Within DFT-LDA, A15 AlMo3 is found to have a near-Fermi-level density of states (DOS, window half-width ≈ 0.4 eV) of 0.450 states/eV per atom.
A Pt atom occupying a Ni lattice site (Pt_Ni) in MgNiSi3 (C2/m) (1-in-10 replacement) was studied in DFT (r2SCAN), where its near-Fermi-level density of states (DOS, window half-width ≈ 0.4 eV) equals 0.232 states/eV per atom.
A Sb atom occupying a Nb lattice site (Sb_Nb) (3-fold site) in Nb2S7TeW2 (P3m1) (16.7% Sb doping) was studied in rev-vdW-DF2, where its near-Fermi-level density of states (DOS, window half-width ≈ 0.4 eV) equals 0.346 states/eV per atom.
Within MS1, GaScTa (P4/nmm) is found to have a near-Fermi-level density of states (DOS, window half-width ≈ 0.4 eV) of 0.631 states/eV per atom.
A neutral vacancy on the W sublattice (V_W) in O4WY (C2/c) (simulation box of 24 atoms) was studied in BLYP, where its near-Fermi-level density of states (DOS, window half-width ≈ 0.4 eV) equals 0.463 states/eV per atom.
A neutral vacancy on the Te sublattice (V_Te) in CuGa2Te4 (P-42m) (simulation box of 28 atoms) was studied in hybrid DFT (HSE06), where its near-Fermi-level density of states (DOS, window half-width ≈ 0.4 eV) equals 0.322 states/eV per atom.
Within TM, As3BiLa6Te2 (P-1) is found to have a near-Fermi-level density of states (DOS, window half-width ≈ 0.4 eV) of 0.386 states/eV per atom.
A Sr atom occupying a La lattice site (Sr_La) in CaLaP2Pd5 (P4/mmm) (1-in-4 replacement) was studied in r2SCAN+SOC, where its near-Fermi-level density of states (DOS, window half-width ≈ 0.4 eV) equals 0.262 states/eV per atom.